WC predicts that rhombohedral La₂MgO₆Zr in R3̄, no. 148 has a mean electron effective mass of 1.89 m_e.
r²SCAN+D3(BJ) predicts that AlGa3Te3Se in Cm (remark: doubtful) has a mean electron effective mass of 0.33 m_e.